Computed values

When rutile MoO2 (space group P42/mnm) is calculated with LDA, the magnetic moment is 0.48 μB per atom. We ran r2SCAN on MgScZn₂ (space group No. 225) and found that its phonon-limited resistivity at 300 K is 9.8 μΩ cm. We ran SevenNet-0 (machine-learned potential) on TiPtAl (space group No. 194) and found that its formation energy is -0.97 eV per atom. We ran HSE06 on CuS (space group No. 131) and found that its computed band gap is 0.00 eV.